DFT results

formula  symmetry  method  result
Sc8CuAg2 intermetallic  C2/m  r²SCAN  net magnetization 0.00 μ_B/atom
In15Sn4Bi intermetallic  P4/mmm  r²SCAN  cell volume per atom 26.9 A^3/atom
barium calcium zinc fluoride BaCaZnF6  Imma  r²SCAN  ratio of bulk modulus to shear modulus 2.72; longitudinal wave speed cL 4.98 km/s; shear sound velocity 2.47 km/s; average sound velocity 2.78 km/s; Debye characteristic temperature 338 K; lower limit of lattice thermal conductivity 0.92 W/mK
Fe2Rh5Zn intermetallic  I4/mmm  r²SCAN  E_f -0.15 eV atom⁻¹
RbLi3U4S12  Im-3  r²SCAN  cell volume per atom 24.0 A^3/atom
SrMgZn intermetallic  P-62m  r²SCAN  N(EF) 0.68 per eV per atom
ZrTi2Ta  P4/mmm  r²SCAN  450 nm reflectance 46 %; 550 nm reflectance 46 %; 633 nm reflectance 51 %; 650 nm reflectance 53 %
Hf3TiZn2 intermetallic  P4mm  r²SCAN  real part of the relative permittivity at 633 nm 7.2; imaginary dielectric function ε2(633 nm) 22
TiMn2Al5 intermetallic  I4/mmm  r²SCAN  normalized volume derivative of the magnetic moment, (V/M)(dM/dV) 1.21; K 112 GPa
V8AlGe2  C2/m  r²SCAN  ρλ figure of merit along the worst transport axis 39.2 ×10⁻¹⁶ Ω m²
Ag2MnGeS4  Pna21  r²SCAN  ΔE_hull 0.0 meV/atom; E_coh per atom 3.60 eV atom⁻¹; calculated density 4.42 g/cc
barium yttrium nickel selenide BaYNiSe3  Cmcm  r²SCAN+rVV10  principal EFG component Vzz at the Ni site 12.7 ×10²¹ V/m²; Ni quadrupolar asymmetry parameter ηQ 0.20; magnitude of CQ(Ni) 49.9 MHz; max. NQR freq. (Ni) 25.1 MHz